| formula | space group | system | method | calculated electronic band gap [eV] |
|---|---|---|---|---|
| C14H10N4Te4 | P-1 | at 1 GPa | rVV10 | 0.00 |
| Ga2TeSe2 | P1 | - | SCAN | 1.48 |
| rhombohedral KTlCl2 | R-3m, No. 166 | - | PBEsol | 3.52 |
| Ag3GeS4 | Pmn21 | - | r2SCAN | 0.00 |
| orthorhombic FeNi7B4 | Cmm2, No. 35 | under +4.5% shear between [001] and [010] | AM05 | 0.00 |
| monoclinic ordered Zn0.5Cd0.5Se2 | P2_1/c, No. 14 | - | HSE06 | 1.61 |
| monoclinic Pb3SnS4 | C2/c, No. 15 | -1% strain applied along the [001] axis | HSE03 | 0.28 |
| orthorhombic TaMo2Pt2Al4 | C222, No. 21 | under 4 GPa | HSE12s+SOC | 0.00 |